According to r2SCAN+rVV10, C10H18CaO5 (space group P-1, No. 2) has a distance to the next valence band of 0.01 eV.
According to DFT-r2SCAN, Rb2HgCdF6 (space group Fm-3m, No. 225) has a distance to the next valence band of 0.00 eV.
According to DFT-r2SCAN, LuYO3 (space group Pnma, No. 62) has a distance to the next valence band of 0.01 eV.
At the DFT-r2SCAN level, MgZrWO6 (space group P42nm) shows a distance to the next valence band of 0.25 eV.